First-principles data

1. GaPdMg in No. 107: r²SCAN density of states within about 0.2 eV of the Fermi level 0.270 states/eV per atom, mean Fermi velocity 8.847 10⁵ m/s, shear modulus (Hill average) 42.27 GPa, Young's modulus (Hill average) 110.4 GPa, elastic constant C11 132.3 GPa, elastic constant C12 102.3 GPa
2. C14H30Cl2N4O8 in No. 1, at a pressure of 1 GPa: r2SCAN+D3(BJ) (remark: doubtful: the cell isn't fully relaxed; without LO-TO splitting) top optical phonon 3484 cm-1
3. Ni3Sr2O5 in No. 71: GGA-PBEsol net moment 0.30 μB/atom
4. AgCrNb2 in No. 123: WC density of states within about 0.2 eV of the Fermi level 1.073 states/eV per atom, mean Fermi velocity 2.515 10⁵ m/s
5. FeVAs2 in No. 26: MACE-MPA-0 (machine-learned potential) volume 14.4 Å³/atom
6. BiMnCsCl6 in No. 149: r²SCAN (remark: doubtful) hole mass (harmonic mean over directions) 4.859 m_e
7. NbZnLaBaO6 in No. 1: GGA-PBEsol longest distance from Ba to its first shell of neighbours 3.132 Å
8. Y3Tl in Pm-3m, +0.75% biaxial strain in the (111) plane: SevenNet-0 (machine-learned potential) energy relative to the unstrained cell 0.460 meV/atom, mean in-plane stress, positive in tension 0.336 GPa
9. Sr2VInAl2S8 in P-42m: HSE volume 24.9 Å³/atom
10. Ag3TeO3F3 in No. 146: HSE computed smallest direct gap 1.614 eV
11. Fe2LaBaO5 in No. 123, spin-polarized, FM: r²SCAN (remark: doubtful: it includes the strain energy of another functional's geometry) energy of formation -2.45 eV/atom
12. SnCd4Te5 in No. 139: MACE-MPA-0 (machine-learned potential) shear modulus (Hill average) 19.10 GPa, Young's modulus (Hill average) 49.72 GPa, elastic constant C11 65.62 GPa, elastic constant C12 32.43 GPa, elastic constant C13 26.94 GPa, elastic constant C33 71.86 GPa